Computed values

Formula & Symmetry & System & Method & Remark & Classical hole trapping barrier from configuration-coordinate potential energy curves, defect charge 0 before capture [eV] \\
\hline
β-Ga2O3 & C2/m & Fe on Ga's site next to interstitial H, on the Ga site with 6 O neighbours at a mean 2.00 Å, net spin 5 μB at charge +1 and 4 μB at charge 0, in a metastable form at charge +1 & DFT-r2SCAN & the host also self-traps holes; such barriers missed their lab check, and real ones can be far lower & 0.87 \\